HISS gives an O vacancy with added OH near the interface of nitrided SiO2 on the polar faces of 4H-SiC (Si-face (0001) 4H-SiC/nitrided a-SiO2 interface 1, 0.9 Å on the SiO2 side) (remark: one site in one model; a lower structure may be missing; not checked against measurements) an E_bind (>0 = bound) relative to free OH•, charge +1 before and after of 6.58 eV, an E_bind (>0 = bound) relative to free OH•, charge 0 before and after of 3.21 eV, a binding energy (positive if bound) relative to a free OH radical (Fermi level at the VBM of 4H-SiC) of 5.78 eV, a binding energy (positive if bound) relative to a free OH radical (Fermi level at mid-gap of 4H-SiC) of 5.09 eV and a binding energy (positive if bound) relative to a free OH radical (Fermi level at the CBM of 4H-SiC) of 3.55 eV.